Compound; Symmetry; Functional; Result
tetragonal CaY2Sn9; P4/mmm, #123; r²SCAN; "states at the Fermi level per eV per atom of its element (Ca 3d) 0.27; states at the Fermi level per eV per atom of its element (Y 4d) 0.60; states at the Fermi level per eV per atom of its element (Sn 5s) 0.096; states at the Fermi level per eV per atom of its element (Sn 5p) 0.42"
tetragonal Pt9Sn2Sb; P4/mmm, #123; r²SCAN; "states at the Fermi level per eV per atom of its element (Pt 5d) 0.26; states at the Fermi level per eV per atom of its element (Sn 5s) 0.011; states at the Fermi level per eV per atom of its element (Sn 5p) 0.17; states at the Fermi level per eV per atom of its element (Sb 5s) 0.042; states at the Fermi level per eV per atom of its element (Sb 5p) 0.46"
orthorhombic YCoSn; Pnma, #62; r²SCAN; "states at the Fermi level per eV per atom of its element (Y 4d) 0.58; states at the Fermi level per eV per atom of its element (Co 3d) 0.71; states at the Fermi level per eV per atom of its element (Sn 5s) 0.010; states at the Fermi level per eV per atom of its element (Sn 5p) 0.18"
orthorhombic SrPd6Cu6; Immm, #71; r²SCAN; "states at the Fermi level per eV per atom of its element (Sr 4d) 0.26; states at the Fermi level per eV per atom of its element (Pd 4d) 0.25; states at the Fermi level per eV per atom of its element (Cu 3d) 0.089"
CaMnIn4O8; R3m; r²SCAN+U; "states at the Fermi level per eV per atom of its element (Ca 3d) 0.006; states at the Fermi level per eV per atom of its element (Mn 3d) 0.25; states at the Fermi level per eV per atom of its element (In 5s) 0.004; states at the Fermi level per eV per atom of its element (In 5p) 0.002; states at the Fermi level per eV per atom of its element (O 2p) 0.031"
cubic ScRuIrGa; F-43m, #216; r²SCAN; "states at the Fermi level per eV per atom of its element (Sc 3d) 0.43; states at the Fermi level per eV per atom of its element (Ru 4d) 1.06; states at the Fermi level per eV per atom of its element (Ir 5d) 0.46; states at the Fermi level per eV per atom of its element (Ga 4s) 0.12; states at the Fermi level per eV per atom of its element (Ga 4p) 0.43"
monoclinic Pd2VSe4; C2/m, #12; r²SCAN; "states at the Fermi level per eV per atom of its element (Pd 4d) 0.49; states at the Fermi level per eV per atom of its element (V 3d) 0.76; states at the Fermi level per eV per atom of its element (Se 4p) 0.42"
orthorhombic Mn2Pd8S; Immm, #71; r²SCAN; "states at the Fermi level per eV per atom of its element (Mn 3d) 0.14; states at the Fermi level per eV per atom of its element (Pd 4d) 0.28; states at the Fermi level per eV per atom of its element (S 3p) 0.54"
orthorhombic TiRh2Cu; Pmmn, #59; r²SCAN; "states at the Fermi level per eV per atom of its element (Ti 3d) 0.75; states at the Fermi level per eV per atom of its element (Rh 4d) 0.69; states at the Fermi level per eV per atom of its element (Cu 3d) 0.35"
tetragonal SrYIn; I4/mmm, #139; r²SCAN; "states at the Fermi level per eV per atom of its element (Sr 4d) 0.097; states at the Fermi level per eV per atom of its element (Y 4d) 0.31; states at the Fermi level per eV per atom of its element (In 5s) 0.006; states at the Fermi level per eV per atom of its element (In 5p) 0.20"
rhombohedral La2Y2In; R-3m, #166; r²SCAN; "states at the Fermi level per eV per atom of its element (La 5d) 0.97; states at the Fermi level per eV per atom of its element (La 4f) 0.078; states at the Fermi level per eV per atom of its element (Y 4d) 0.84; states at the Fermi level per eV per atom of its element (In 5s) 0.013; states at the Fermi level per eV per atom of its element (In 5p) 0.31"
orthorhombic LaPdZn2In; Imm2, #44; r²SCAN; "states at the Fermi level per eV per atom of its element (La 5d) 1.05; states at the Fermi level per eV per atom of its element (La 4f) 0.12; states at the Fermi level per eV per atom of its element (Pd 4d) 0.25; states at the Fermi level per eV per atom of its element (Zn 3d) 0.012; states at the Fermi level per eV per atom of its element (In 5s) 0.057; states at the Fermi level per eV per atom of its element (In 5p) 0.85"